| compound | system | functional | remark | O 1s binding energy shift in the initial-state approximation, relative to the O mean in the pristine film [eV] | O 1s binding energy shift in the initial-state approximation, relative to the same atom without the defect [eV] |
|---|---|---|---|---|---|
| amorphous form of InGaZnO4 | O atom (bonded to 2 In and 1 Ga; 2.75 Å from the defect) at interstitial H (charge +1; as a hydroxyl; nearest metals In at 2.6 Å, In at 2.6 Å, In at 2.8 Å, Ga at 3.3 Å and In at 3.3 Å) | r²SCAN | not checked against measurements; a learned potential made the glass; without the cell's charged background, about 0.2 eV higher per unit of positive charge; with the core hole its sign may differ | -0.22 | 0.14 |